[LAK ΔSCF on r²SCAN geometries] low-density amorphous InGaZnO4 (5.53 g/cm³), In atom (neighbours O at 2.03, 2.05, 2.07 and 2.13 Å; nearest metal Zn at 3.11 Å; 2.36 Å from the defect) at an O vacancy (charge +2; the missing O was bonded to 2 In and 1 Ga; nearest metals In at 2.4 Å, In at 2.5 Å, Ga at 2.9 Å, Ga at 3.0 Å and Zn at 3.1 Å) (remark: not checked against measurements; a learned potential made the glass; without the cell's charged background, about 0.2 eV higher per unit of positive charge): E_B(In 3d) − ⟨E_B(In 3d, defect-free film)⟩ = 0.70 eV